Q: What does r2SCAN give for Sr₄MgCdP₂As₂ [No. 6]?
A: The volume is 28.2 Å³/atom.